Computed values

SnAsTe$_{3}$ in R3m by optB88-vdW -> ΔE$_{f}$ -0.09 eV/atom
strontium azide (Sr(N$_{3}$)$_{2}$) in Fddd by r2SCAN with independent particles and HSE06's gap, at 589 nm -> optical birefringence at λ = 589 nm (provided ħω is below the direct bandgap) 0.670, index of refraction at λ = 589 nm (if hν is below the direct bandgap) 1.91
Ba(BF$_{4}$)F in Pmn2$_{1}$ by an optimally tuned hybrid (PBE-based, with a spin-orbit correction) -> calculated difference between the minimum direct gap and the fundamental gap with the optimally tuned hybrid functional 0.00 eV
Y$_{5}$N in R$\bar{3}$m by r2SCAN meta-GGA -> volume 27.2 A^3/atom
BaDyCuTe3 in Cmcm, (011) surface by r2SCAN+rVV10 -> surface formation energy 0.51 J/m²
Ca2FePdO6 in P21/c by HSE06 hybrid DFT -> net spin moment 0.00 μ_B/atom
Ni$_{3}$Cu in I4/mmm by G₀W₀@PBEsol -> electron lifetime at 2 eV (G0W0 on PBEsol) 4.9 fs, PBEsol+G₀W₀ inelastic mean free path (IMFP) of 2 eV electrons 5.6 nm, PBEsol+G₀W₀ inelastic mean free path (IMFP) of 5 eV electrons 1.9 nm, hole lifetime at 2 eV (G0W0 on PBEsol) 1.5 fs, inelastic mean free path λ$_{h}$ for holes at 2 eV from one-shot GW with a PBEsol starting point 0.3 nm, majority/minority spin ratio of the hot-electron mean free path at 2 eV from one-shot GW on top of PBEsol 2.9
Mg2CoV2O8 in Cmce by r2SCAN+U (remark: without scattering by spins) -> lattice thermal conductivity along the a axis at 300 K from the Boltzmann transport equation with r2SCAN+U 8.28 W/m-K, κ$_{lat}$,b (300 K, BTE, r²SCAN+U) 7.14 W/m-K, r²SCAN+U Boltzmann transport lattice thermal conductivity κ$_{lat}$ along [001] at 300 K 8.37 W/m-K, r2SCAN+U Boltzmann-transport lattice thermal conductivity κ$_{l}$ along the highest-κ direction at 300 K 8.37 W/m-K, r2SCAN+U BTE mean phonon thermal conductivity at 300 K neglecting phonon-isotope scattering 7.95 W/m-K
Pd$_{8}$Ge in I4/mmm by r2SCAN+rVV10 -> volume 14.6 A^3/atom
NaPbF$_{3}$ in R3c by HSE06 hybrid DFT -> calculated bandgap energy 5.74 eV
La4Ga2Sn5 in P2/m by r2SCAN+rVV10 -> ΔE$_{f}$ -0.84 eV/atom
Ta6Mo5Ir in Immm by Ziman's formula (on r2SCAN's electron-phonon coupling, with PBEsol's spin-orbit correction) -> relative increase in electron-phonon resistivity with temperature at 300 K in r²SCAN (spin-orbit correction included, if any) 0.373 % per K
HgCdO$_{2}$ in C2/m by Boltzmann equation in r2SCAN -> wave-like tunneling fraction of the lattice thermal conductivity at 300 K from the Boltzmann transport equation with r2SCAN 1.28 %, ratio of maximum to minimum directional lattice thermal conductivity at 300 K from the Boltzmann transport equation with the r2SCAN functional 2.19, minimum principal component of κ$_{ph}$(300 K) from the BTE at the r²SCAN level 7.57 W/m-K, average phonon broadening relative to mode frequency at 300 K from the BTE with the r2SCAN functional 2.94 %, κ$_{l}$,avg at T = 300 K (r²SCAN) 10.9 W/m-K
SrCu$_{2}$As$_{2}$ in I4/mmm by r2SCAN meta-GGA -> ΔE$_{f}$ -0.61 eV/atom
Ni$_{4}$Ge$_{3}$Si in P2$_{1}$/m by G₀W₀@r2SCAN -> excited-electron lifetime at 2 eV from one-shot GW 8.8 fs, electron IMFP at 2 eV (G0W0) 6.3 nm, electron IMFP at 5 eV (G0W0) 1.64 nm, τ$_{h}$ at 2 eV (G₀W₀) 10.0 fs, hole IMFP at 2 eV (G0W0) 1.0 nm
MgZn$_{2}$Se$_{3}$ in Cc by r2SCAN meta-GGA -> average sound velocity v$_{m}$ 2.57 km s⁻¹, highest acoustic velocity v$_{max}$ over all propagation directions 4.82 km s⁻¹, lowest elastic wave velocity along any direction 1.80 km s⁻¹, polycrystalline acoustic impedance 20.4 MRayl, Cahill–Watson–Pohl κ$_{L}$,min at T = 300 K 0.58 W/m-K